| compound | space group | system | functional | result |
|---|---|---|---|---|
| Ta2Si | I4/mcm | Cd substituting for Si, 1 in 8 | DFT (PBEsol) | N(E) within ~0.4 eV of EF 0.600 states/eV per atom |
| tetragonal BaMg2Sn2 (100) | P4/nmm, no. 129 | 9.7 Å slab | r²SCAN+rVV10 | surface energy σ 0.83 J m-2 |